Calculated properties

Compound, Symmetry, Case, Theory, Remark, Result
monoclinic Sr4IrCl3, P2/c, -, r2SCAN+rVV10, -, magnetization M 0.00 μB per atom
orthorhombic In3Sn, Immm, -, r2SCAN, -, energy above hull (E_hull) 84 meV atom⁻¹
CsNp(PO4)2, P-3, at 300 K, r2SCAN, -, phononic part of the thermal conductivity 1.3 W/(m·K); lattice thermal conductivity κl in the absence of isotopic disorder 1.3 W/(m·K); lattice contribution to the thermal diffusivity 0.79 mm²/s; heat-capacity-weighted relative anharmonic linewidth (% of phonon frequency) 3.2
CuAu-ordered GaAs0.5P0.5, -, As self-interstitial, HSE06, -, (+1/0) charge transition level above the VBM 0.87 eV; donor ionization energy (+1/0) 1.02 eV
orthorhombic Ir2In2Ga, Ibam, 193Ir Mössbauer spectroscopy, r2SCAN, -, Mössbauer quadrupole splitting of iridium 0.89 mm/s; EFG Vzz (Ir) 5.49 ×10²¹ V/m²; ηQ(Ir) 0.53
beta-silver metavanadate, Cm, vanadium self-interstitial, r2SCAN with HSE06 band edges, -, donor ionization energy (+1/0) 0.73 eV
monoclinic LiTiF5, C2/c, "Al substitutional on Ti, optimal growth conditions for forming the defect", r2SCAN with HSE06 band edges, further charges may be stable, defect formation energy with EF halfway between the VBM and CBM 0.78 eV
orthorhombic RbAuO2, Cmcm, -, r2SCAN, -, abs(CQ) for Au 177 MHz; highest Au NQR frequency 94.1 MHz